| compound | space group | functional | remark | magnetization M [μ_B/atom] |
|---|---|---|---|---|
| SrPd₄Al | P4/mmm, tetragonal | r2SCAN | - | 0.00 |
| YPb₂Ge | Cmcm, orthorhombic | LDA | - | 0.00 |
| PbHfO₄ | P2/c, monoclinic | r2SCAN | - | 0.00 |
| LiCrV₄O₁₂ | C2/c, monoclinic | r2SCAN+U | the magnetic order is undecided | 0.17 |